Crystal; Space group; Functional; Result
monoclinic Ca2CuF8; #12; r²SCAN shifted to the HSE06 gap; "refractive index at 589 nm (along b) 1.78; refractive index at 589 nm (at 41° from c) 1.95; refractive index at 589 nm (at 21° from a) 2.16"
tetragonal Ra2ZnN2; #139; r²SCAN shifted to the HSE06 gap; "refractive index at 589 nm (across c) 2.63; refractive index at 589 nm (along c) 2.97"
tetragonal CuCoCrO4; #91; r²SCAN+U shifted to the HSE06 gap; "refractive index at 589 nm (across c) 3.03; refractive index at 589 nm (along c) 3.90"
trigonal Cs3ICl2; #164; r²SCAN+rVV10 shifted to the HSE06 gap; "refractive index at 589 nm (across c) 1.66; refractive index at 589 nm (along c) 1.67"
monoclinic CsTlBe2F8; #12; r²SCAN shifted to the HSE06 gap; "refractive index at 589 nm (along b) 1.44; refractive index at 589 nm (perpendicular to the bc plane) 1.45; refractive index at 589 nm (along c) 1.46"
triclinic Ce2AuP2O; #2; r²SCAN shifted to the HSE06 gap; "refractive index at 589 nm (at 42° from c) 3.68; refractive index at 589 nm (at 50° from b) 3.91; refractive index at 589 nm (at 5° from a) 4.27"
C12H10N6; P-1; r²SCAN+rVV10 shifted to the HSE06 gap; "refractive index at 589 nm (at 42° from a) 1.60; refractive index at 589 nm (at 53° from a) 1.94; refractive index at 589 nm (at 39° from c) 2.31"
monoclinic Fr2Na3H5; #12; r²SCAN shifted to the HSE06 gap; "refractive index at 589 nm (at 14° from c) 1.76; refractive index at 589 nm (along b) 1.77; refractive index at 589 nm (at 13° from a) 1.79"
tetragonal RbLa2CoO5; #127; r²SCAN+U shifted to the HSE06 gap; "refractive index at 589 nm (across c) 2.17; refractive index at 589 nm (along c) 2.30"
orthorhombic BaAg2S2; #62; r²SCAN shifted to the HSE06 gap; "refractive index at 589 nm (along a) 2.93; refractive index at 589 nm (along b) 2.65; refractive index at 589 nm (along c) 3.05"
monoclinic ordered AuIn0.5Ga0.5O3; #15; r²SCAN shifted to the HSE06 gap; "refractive index at 589 nm (at 3° from c) 2.07; refractive index at 589 nm (along b) 2.64; refractive index at 589 nm (nearly perpendicular to the bc plane) 2.65"
monoclinic BaCuRuF7; #9; r²SCAN shifted to the HSE06 gap; "refractive index at 589 nm (at 6° from c) 1.77; refractive index at 589 nm (along b) 1.80; refractive index at 589 nm (nearly perpendicular to the bc plane) 2.04"
hexagonal CsSmS2; #194; r²SCAN+rVV10 shifted to the HSE06 gap; "refractive index at 589 nm (across c) 2.31; refractive index at 589 nm (along c) 2.23"
monoclinic Cs2TeF7; #15; r²SCAN shifted to the HSE06 gap; "refractive index at 589 nm (at 8° from c) 1.49; refractive index at 589 nm (along b) 1.57; refractive index at 589 nm (nearly perpendicular to the bc plane) 1.58"
monoclinic InBr3; #12; r²SCAN+rVV10 shifted to the HSE06 gap; "refractive index at 589 nm (nearly perpendicular to the ab plane) 2.05; refractive index at 589 nm (at 7° from a) 2.07; refractive index at 589 nm (along b) 2.07"
triclinic Rb3Ag2HAs4O14; #2; r²SCAN shifted to the HSE06 gap; "refractive index at 589 nm (at 47° from b) 1.68; refractive index at 589 nm (at 33° from c) 1.83; refractive index at 589 nm (along a) 3.10"